Computed values

Within DFT-r2SCAN, an O atom (bonded to 2 In and 2 Ga; 2.99 Å from the defect) at an O vacancy holding two H (charge 0; as two H on metals; the missing O was bonded to 1 In, 1 Ga and 2 Zn; nearest metals Zn at 1.9 Å, Zn at 2.0 Å, In at 2.2 Å, Ga at 2.3 Å and Ga at 3.6 Å) in amorphous 1:4:1 indium-gallium-zinc oxide (remark: not checked against measurements; a learned potential made the glass; includes a lasting rearrangement of the glass; with the core hole its sign may differ) is found to have an initial-state O 1s binding-energy shift (relative to its element's mean in the defect-free film) of 0.47 eV and an initial-state O 1s binding-energy shift (relative to the same atom without the defect) of 0.08 eV.

An O atom (bonded to 3 Ga; 2.68 Å from the defect) (the lower in shift of 2 such) at an O vacancy with one H 2.5 Å away (charge -1; as H on metal; the missing O was bonded to 3 Ga; the metals nearest to the vacant site are Ga at 1.1 Å, Ga at 1.6 Å, Ga at 2.5 Å, Ga at 3.1 Å and Ga at 3.4 Å) in amorphous Ga2O3 was studied in DFT-r2SCAN (remark: not checked against measurements; a learned potential made the glass; metals trap two of the electrons; without the cell's charged background, about 0.2 eV higher per unit of positive charge; with the core hole its sign may differ), where its initial-state O 1s binding-energy shift (relative to its element's mean in the defect-free film) equals -0.36 eV and its initial-state O 1s binding-energy shift (relative to the same atom without the defect) equals -0.57 eV.